Li2BeSnSe4 (I-4), pressure: 1.5 GPa by GLLB-SC → harmonic mean of the directional hole effective masses 0.644 mₑ
MgPb4SSe4 (I4/m), at 6 GPa by DFT-r2SCAN → harmonic mean of the directional hole effective masses 0.184 mₑ
cesium manganese tribromide (P63/mmc), +1% isotropic strain within the (0001) plane by DFT-PBEsol (remark: not the ground state; doubtful) → harmonic mean of the directional hole effective masses 1.137 mₑ
AlB4N5 (I-4m2), -1.5% biaxial strain in the (100) plane, other dimensions held by DFT (LDA) → harmonic mean of the directional hole effective masses 0.976 mₑ
ordered AuBTe0.25S0.25Se1.5 (P1) by DFT-PBEsol (remark: doubtful: the gap is so narrow that the bands may be inverted) → harmonic mean of the directional hole effective masses 0.310 mₑ
MgCd3Zn2Se6 (Cm), under biaxial strain of -1.5% in the (001) plane, other dimensions fixed by AK13 → harmonic mean of the directional hole effective masses 0.594 mₑ
carbon ditelluride (Pa-3) by DFT (LDA) → harmonic mean of the directional hole effective masses 0.451 mₑ
Al2Se5 (C2/m) by r2SCAN+D3(BJ) → harmonic mean of the directional hole effective masses 0.815 mₑ
C9H4IN3S2 (P21/c) by rVV10 (remark: doubtful: it relaxed to a cell whose proportions differ from the given one's by over 8%) → harmonic mean of the directional hole effective masses 5.832 mₑ, shear modulus (VRH average) 3.84 GPa, aggregate Young's modulus Y (VRH) 10.54 GPa, ν_VRH 0.371
CdPb3Zn2O6 (Cmm2) by r2SCAN+rVV10 (remark: doubtful) → harmonic mean of the directional hole effective masses 0.774 mₑ
K2PbMnV2O8 (P-3m1) by DFT-PBEsol (remark: doubtful) → harmonic mean of the directional hole effective masses 5.236 mₑ
ordered Cs0.4Na0.6Br (C2/m), cell parameters taken from Rb2Na3Br5 by mTASK (remark: doubtful) → harmonic mean of the directional hole effective masses 3.115 mₑ